formula	theory	favored charge state with the Fermi energy at the gap centre [e]	highest stable charge state [e]	minimum stable defect charge q_min [e]
Cr interstitial impurity inside a free-standing trigonal-prismatic (2H) WSe₂ monolayer	dielectric-dependent range-separated hybrid r2SCAN	0.00	2	-1
an adatom of Ni on free-standing monolayer 2H-MoTe2	dielectric-dependent range-separated hybrid r2SCAN	0.00	1	0.00